Computed values

When Li2Ga2S3Se (R3m) is calculated with r2SCAN+D3(BJ), the calculated density is 3.386 g/cm³, the mean nearest-neighbour distance is 2.434 Å, the cell length a is 3.553 Å, the c lattice constant is 44.19 Å and the ⟨dNN⟩ (Li site, 4-fold coordination) is 2.521 Å.
We ran MACE-MPA-0 (machine-learned potential) on IrPdCuAl (F-43m) (+0.5% uniaxial strain along [110]) and found that its lowest optical phonon frequency at Γ (imaginary shown as negative) is 138.6 cm⁻¹.
We ran r2SCAN on AlB3N3P (R3m) (remark: without LO-TO splitting) and found that its ω_max(Γ) is 1158 cm⁻¹.
We ran PBEsol on Ta2O5 (C2/m) (+2% (100) biaxial strain) and found that its static dielectric constant is 15. In experiments on unstrained Ta2O5 (phase not stated), the static permittivity is 27 (293 K).